Computed values

[DFT-HSE06] O vacancy with added S near the amorphous SiO2/amorphous InGaZnO4 interface (model 2), at a depth of 2.3 Å in amorphous InGaZnO4 from interface 1 (remark: one site in one model; includes a wider rearrangement of the stack; this method missed its lab check): defect level (+2/0) above E_V of a-InGaZnO4 = 1.51 eV